compound, space group, case, method, remark, result
As2 S1 Te2, No. 166, CB electrons, r2SCAN + SOC, "The undoped crystal's own electrons and holes change the coefficient by 10 μV/K or more up to 10¹⁸ per cm³ at 600 K and up to 10¹⁹ at 900 K, and the second set's often at heavier doping and lower temperature too. Those values hang on the gap, and on giving electrons and holes the same relaxation time. r2SCAN usually makes a gap too narrow. HSE06 gives these bands a gap of 0.81 eV", maximum S²σ/τ at 600 K 62 ×10¹⁰ W/(m K² s); maximum S²σ/τ at 900 K 120 ×10¹⁰ W/(m K² s)
H1 La1 O1, No. 129, p-type transport, HSE06 + SOC, -, maximum S²σ/τ at 900 K 12 ×10¹⁰ W/(m K² s)
SnGeTe2, R3m, holes, HSE06 + SOC, -, maximum S²σ/τ at 300 K for abs(S) ≥ 100 μV/K 3.7 ×10¹⁰ W/(m K² s)
S1 Se3 W2, No. 187, p-type transport, r2SCAN + SOC, "The undoped crystal's own electrons and holes change the coefficient by 10 μV/K or more up to 10¹⁸ per cm³ at 600 K and up to 10¹⁹ at 900 K, and the second set's often at heavier doping and lower temperature too. Those values, of which some even have their sign reversed, hang on the gap, and on giving electrons and holes the same relaxation time. r2SCAN usually makes a gap too narrow. HSE06 gives these bands a gap of 0.77 eV", maximum S²σ/τ at 300 K 8.8 ×10¹⁰ W/(m K² s); maximum S²σ/τ at 600 K 19 ×10¹⁰ W/(m K² s); maximum S²σ/τ at 900 K 29 ×10¹⁰ W/(m K² s)
WMo2S6, P3m1, holes, HSE06 + SOC, -, maximum S²σ/τ at 300 K 3.8 ×10¹⁰ W/(m K² s); maximum S²σ/τ at 600 K 11 ×10¹⁰ W/(m K² s); maximum S²σ/τ at 900 K 21 ×10¹⁰ W/(m K² s)
Sr2Ca2Bi2Se, I4/mmm, electrons, r2SCAN + SOC, "The undoped crystal's own electrons and holes change the coefficient by 10 μV/K or more up to 10¹⁸ per cm³ at 900 K, and the second set's often at heavier doping and lower temperature too. Those values hang on the gap, and on giving electrons and holes the same relaxation time. r2SCAN usually makes a gap too narrow. HSE06 gives these bands a gap of 0.48 eV", maximum S²σ/τ at 900 K 34 ×10¹⁰ W/(m K² s)
B2 O5 Th1, No. 15, p-type transport, HSE06 + SOC, -, maximum S²σ/τ at 600 K 50 ×10¹⁰ W/(m K² s); maximum S²σ/τ at 900 K 61 ×10¹⁰ W/(m K² s)
HgCdSe2, P3m1, holes, HSE06 + SOC, -, maximum S²σ/τ at 600 K for abs(S) ≥ 100 μV/K 15 ×10¹⁰ W/(m K² s)